{"formula": "nickel chloride (NiCl₂)", "case": "2D slab", "xc": "SCAN", "valence band maximum below the vacuum level [eV]": 7.16}